First-principles data

Crystal & Symmetry & Case & Theory & Result \\
\hline
CoSi2 (cobalt disilicide) & - & B step (close-packed, with a triangular microfacet) on the (111) surface, fluorite structure, unreconstructed, terrace ending in a whole Si-Co-Si layer, one layer high, from the vicinal (331) surface with terraces 7.6 Å wide, lowest-energy edge termination in PBEsol at midway chemical potentials, whose least coordinated atom is Co with 6 neighbours, stoichiometric & DFT-PBEsol & lowering of the step energy by relaxation (per period) 27 meV; number of missing neighbours per period (within 2.76 Å, beyond the terraces') 1.33; step period 3.76 Å; step height 3.07 Å \\
Mo & Im-3m & step along [01-1] (that of faces tilted towards (111)) on the (211) surface, unreconstructed, one layer high, from the vicinal (533) surface with terraces 14.4 Å wide & DFT-PBEsol & lowering of the step energy by relaxation (per period) 91 meV; number of missing neighbours per period (within 3.25 Å, beyond the terraces') 1.33; step period 4.42 Å; step height 1.28 Å \\
WSi2 & - & step along [1-11] on the (110) surface, C11b structure, unreconstructed, one layer high, from the vicinal (2 1 -1) surface with terraces 5.9 Å wide, lowest-energy edge termination in PBEsol at midway chemical potentials, whose least coordinated atom is Si with 5 neighbours, stoichiometric & DFT-PBEsol & lowering of the step energy by relaxation (per period) 83 meV; number of missing neighbours per period (within 3.13 Å, beyond the terraces') 4; step period 4.52 Å; step height 2.27 Å \\
Al (aluminum) & No. 225 & step along [010] on the (100) surface, unreconstructed, one layer high, from the vicinal (301) surface with terraces 6.0 Å wide & DFT-PBEsol & lowering of the step energy by relaxation (per period) 45 meV; number of missing neighbours per period (within 3.41 Å, beyond the terraces') 2; step period 4.02 Å; step height 2.01 Å \\
Ir (iridium) & No. 225 & open step along [11-2] on the (111) surface, unreconstructed, one layer high, from the vicinal (243) surface with terraces 8.1 Å wide & DFT-PBEsol & lowering of the step energy by relaxation (per period) 317 meV; number of missing neighbours per period (within 3.25 Å, beyond the terraces') 4; step period 4.70 Å; step height 2.21 Å \\
NiAl (nickel monoaluminide) & No. 221 & step along [011] on the Al-ended (100) surface, unreconstructed, one layer high, from the vicinal (5 -1 1) surface with terraces 10.1 Å wide, second lowest-energy edge termination in PBEsol at midway chemical potentials, whose least coordinated atom is Al with 6 neighbours, stoichiometric & DFT-PBEsol & lowering of the step energy by relaxation (per period) 159 meV; number of missing neighbours per period (within 2.98 Å, beyond the terraces') 6; step period 4.05 Å; step height 2.86 Å \\
Cu (copper) & No. 225 & step along [1-10] on the (110) surface, unreconstructed, one layer high, from the vicinal (7 7 -1) surface with terraces 12.5 Å wide & DFT-PBEsol & lowering of the step energy by relaxation (per period) 1 meV; number of missing neighbours per period (within 3.03 Å, beyond the terraces') 0.0; step period 2.52 Å; step height 1.26 Å \\
MoSi2 (molybdenum disilicide) & - & step along [1-10] on the (110) surface, C11b structure, unreconstructed, one layer high, from the vicinal (2 2 -1) surface with terraces 15.6 Å wide, second lowest-energy edge termination in PBEsol at midway chemical potentials, whose least coordinated atom is Si with 5 neighbours, stoichiometric & DFT-PBEsol & lowering of the step energy by relaxation (per period) 166 meV; number of missing neighbours per period (within 3.13 Å, beyond the terraces') 4; step period 4.51 Å; step height 2.26 Å \\
NiSi2 (nickel disilicide) & - & A step (close-packed, with a square microfacet) on the (111) surface, fluorite structure, unreconstructed, terrace ending in a whole Si-Ni-Si layer, one layer high, from the vicinal (112) surface with terraces 8.8 Å wide, second lowest-energy edge termination in PBEsol at midway chemical potentials, whose least coordinated atom is Si with 5 neighbours, with 1 more Si atom per period than the crystal and its terraces would have & DFT-PBEsol & lowering of the step energy by relaxation (per period) 163 meV; number of missing neighbours per period (within 2.80 Å, beyond the terraces') 2.67; step period 3.81 Å; step height 3.11 Å \\
Ta (tantalum) & No. 229 & step along [001] on the (110) surface, unreconstructed, one layer high, from the vicinal (750) surface with terraces 13.9 Å wide & DFT-PBEsol & lowering of the step energy by relaxation (per period) 262 meV; number of missing neighbours per period (within 3.41 Å, beyond the terraces') 2; step period 3.28 Å; step height 2.32 Å \\
Al3Sc & - & open step along [11-2] on the (111) surface, L12 structure, unreconstructed, one layer high, from the vicinal (243) surface with terraces 8.6 Å wide, lowest-energy edge termination in PBEsol at midway chemical potentials, whose least coordinated atom is Sc with 6 neighbours, with 0.33 more Sc atoms per period than the crystal and its terraces would have & DFT-PBEsol & lowering of the step energy by relaxation (per period) 53 meV; number of missing neighbours per period (within 3.46 Å, beyond the terraces') 8; step period 9.98 Å; step height 2.35 Å \\
Ru & P63/mmc & step along [-12-10] on the (10-10) surface, unreconstructed, terrace ending in a close pair of planes, one layer high, from the vicinal (40-41) surface with terraces 16.9 Å wide, lowest-energy edge termination in PBEsol, whose least coordinated atom is Ru with 8 neighbours & DFT-PBEsol & lowering of the step energy by relaxation (per period) 30 meV; number of missing neighbours per period (within 3.15 Å, beyond the terraces') 1; step period 2.69 Å; step height 2.33 Å \\